First-principles data

compound & space group & system & theory & ionization potential (IP) [eV] \\
\hline
BiAsS3 & Pnma & (001) surface, 13.0 Å film & HSE06 & 5.91 \\
K2PbSSe & P21/m & (010) surface, 4.3 Å film & HSE06 & 4.45 \\